the Cu5 N18 Zr12 (11-20) surface (No. 189) was studied in DFT-PBEsol, where its surface energy equals 1.45 J m⁻².

the Ir1 K1 Te3 (201) surface (No. 11) was studied in r2SCAN+rVV10, where its surface energy equals 0.44 J m⁻².

the Ge1 Mo1 O5 (001) surface (No. 85) was studied in r2SCAN+U+rVV10, where its surface energy equals 0.38 J m⁻².

Within r2SCAN+rVV10, the O3 Pt1 Sr2 (110) surface (No. 44) (remark: may be polar) is found to have a surface energy of 1.23 J m⁻².

the Co1 Ga4 Ge1 Ti1 (112) surface (No. 123) (non-spin-polarized) was studied in DFT-r2SCAN, where its surface energy equals 0.75 J m⁻².

Within DFT-PBEsol, the K1 La1 O7 Ta2 (112) surface (No. 91) is found to have a surface energy of 1.14 J m⁻².

The (110) surface of AgCdVO4 (Pnma) was studied in DFT-r2SCAN, where its surface energy equals 0.68 J m⁻².

The (103) surface of NaBiS2 (I41/amd) was studied in DFT-r2SCAN, where its surface energy equals 0.34 J m⁻².